crystal; symmetry; functional; result
rhombohedral Ca3In2(SeO3)6; R-3c, No. 167; r²SCAN; "Vzz at the Ca nucleus 1.41 ×10²¹ V/m²; EFG asymmetry parameter η at the Ca site 0.22; unsigned quadrupole coupling constant (QCC) of Ca 1.39 MHz; highest NQR transition frequency for Ca 0.296 MHz; Vzz at the Se nucleus -36.3 ×10²¹ V/m²; EFG asymmetry parameter η at the Se site 0.14"
monoclinic Sr2CoScO6; C2/m, No. 12; r2SCAN+U; "intensity reflection coefficient at 450 nm 18 %; intensity reflection coefficient at 550 nm 26 %; intensity reflection coefficient at 633 nm 26 %; intensity reflection coefficient at 650 nm 26 %"